First-principles data

Mg$_{2}$GaAlO$_{5}$ (space group Ima2, No. 46) was studied in r²SCAN, where its net magnetization equals 0.00 μ_B/atom.
Cu$_{2}$ZnBeTe$_{4}$ (space group I-42m, No. 121) was studied in r²SCAN+rVV10, where its net magnetization equals 0.00 μ_B/atom.
Sn17Ge2 (space group P1) was studied in HSEsol, where its net magnetization equals 0.00 μ_B/atom.
AlH$_{2}$SBr$_{3}$ (space group Pmn2$_{1}$, No. 31) was studied in r²SCAN+rVV10, where its net magnetization equals 0.00 μ_B/atom.